MgZnSe2 (P-4m2, no. 115), Pb_Mg, chemically ordered alloy
functional: HSE06
remark: spin-orbit coupling matters here, and is left out; the host's gap may be too narrow
(2+/+) double donor level above the valence band: 0.71 eV
(2+/+) double donor level below the conduction band: 2.23 eV
(+/0) donor level above the valence band: 1.22 eV
(+/0) donor level below the conduction band: 1.72 eV

cubic scandium oxide, Ag_Sc, 8a site, CN = 6 (O), d_avg = 2.12 Å
functional: HSE06
remark: less sure for a partly filled d or f shell; the host's gap may be too narrow
(−/2−) double acceptor level above the valence band: 2.62 eV
(−/2−) double acceptor level below the conduction band: 3.09 eV

cubic gallium antimonide, Au_i
functional: G0W0 from r²SCAN + r²SCAN+rVV10 relaxation energies
remark: an unsure finite-size correction; a lower state may be missing; spin-orbit coupling matters here, and is left out; less sure for a partly filled d or f shell; not converged with the cell's size; not checked against measurements
(+/0) donor level above the valence band: 0.91 eV

3C-silicon carbide, substitutional vanadium on the Si site, most stable geometry for each charge state
functional: r2SCAN
remark: not checked against measurements
(+/0) donor level above the valence band: 1.07 eV
pressure derivative of the (+1/0) level position above the valence-band maximum: 11 meV/GPa
pressure coefficient of the (+1/0) transition level relative to the conduction band, as depth below the CBM: -13 meV/GPa

Pt adatom on free-standing monolayer GaSe
functional: dielectric-dependent range-separated hybrid r²SCAN
remark: the same atoms are lower as another defect; such values missed their lab check
(+/0) donor level above the valence band: 0.52 eV
(+/0) donor level below the conduction band: 3.22 eV
(+1/0) transition level referenced to vacuum: -6.28 eV
(0/−) acceptor level above the valence band: 2.94 eV
(0/−) acceptor level below the conduction band: 0.80 eV
(0/-1) transition level referenced to vacuum: -3.85 eV

Mg3CdTe4 (P-43m, no. 215), Pt_i, chemically ordered alloy
functional: DD-RSH-CAM
remark: a lower state may be missing; spin-orbit coupling matters here, and is left out; less sure for a partly filled d or f shell; this method missed its lab check
(+/0) donor level above the valence band: 0.90 eV
(+/0) donor level below the conduction band: 2.46 eV

α-alumina, W_i, net spin moment: 1 μB for charge -1, 0 μB for charge -2
functional: DD-r²SCAN
remark: one charge is never the lowest (negative U)
(−/2−) double acceptor level above the valence band: 8.08 eV
(−/2−) double acceptor level below the conduction band: 2.07 eV

wurtzite zinc oxide (P63mc, no. 186), Cu_Zn–Si_Zn, most stable geometry for each charge state
functional: HSE06
remark: a doubtful electronic state; not checked against measurements
(2+/+) double donor level above the valence band: 1.85 eV
pressure derivative of the (+2/+1) level position above the valence-band maximum: -6 meV/GPa
pressure coefficient of the (+2/+1) transition level relative to the conduction band, as depth below the CBM: 22 meV/GPa

Si2CN4 (silicon carbodiimide nitride) (Aea2, no. 41), Ir_Si
functional: r²SCAN with HSE06 band edges
remark: spin-orbit coupling matters here, and is left out; less sure for a partly filled d or f shell; the host's gap may be too narrow
(+/0) donor level above the valence band: 1.54 eV
(+/0) donor level below the conduction band: 4.23 eV
(0/−) acceptor level above the valence band: 2.74 eV
(0/−) acceptor level below the conduction band: 3.04 eV
(−/2−) double acceptor level above the valence band: 4.18 eV
(−/2−) double acceptor level below the conduction band: 1.59 eV

Ga3AlP4 (P-43m, no. 215), Sr_Al, chemically ordered alloy
functional: DD-RSH-CAM
remark: this method missed its lab check
(+/0) donor level above the valence band: 0.14 eV
(+/0) donor level below the conduction band: 2.23 eV
(0/−) acceptor level above the valence band: 0.77 eV
(0/−) acceptor level below the conduction band: 1.60 eV

HfZrO4 (HZO) (Pc, no. 7), Al_Hf–W_Hf, chemically ordered alloy, most stable configuration at every charge state
functional: HSE06
remark: not checked against measurements
(0/−) acceptor level above the valence band: 3.87 eV
pressure derivative of the (0/-1) level position above the valence-band maximum: 12 meV/GPa
pressure coefficient of the (0/-1) transition level relative to the conduction band, as depth below the CBM: -1 meV/GPa

In adsorbed on free-standing monolayer 1T-PtS2
functional: HSE06
remark: depends on the cell's size; such values missed their lab check
(0/−) acceptor level above the valence band: 2.76 eV
(0/−) acceptor level below the conduction band: -0.07 eV
(0/-1) transition level referenced to vacuum: -4.25 eV